HK3S (Pm-3m, cubic) was studied in DFT (PBEsol), where its bulk modulus B equals 19 GPa.
Within MACE-MPA-0 (machine-learned potential), ordered Hg0.2Zn0.8Te (P3m1, trigonal) is found to have a bulk modulus B of 44 GPa.
In2LuZr3 (P-3m1, trigonal) was studied in DFT (PBEsol), where its bulk modulus B equals 94 GPa.
InNb6V (Pm-3, cubic) was studied in DFT (PBEsol), where its bulk modulus B equals 179 GPa.
GaIn2P2Sb (P3m1, trigonal) was studied in HSE06 hybrid DFT, where its bulk modulus B equals 60 GPa.
ordered Ba4GeAs0.5P0.5 (I4/mmm, tetragonal) was studied in DFT (PBEsol), where its bulk modulus B equals 27 GPa.
L12 Ni3Pd (Pm-3m) was studied in DFT-LDA, where its bulk modulus B equals 240 GPa.
Within PET-MAD-S 1.6 (machine-learned potential), F6InNaRb2 (I4/m, tetragonal) (remark: doubtful) is found to have a bulk modulus B of 44 GPa.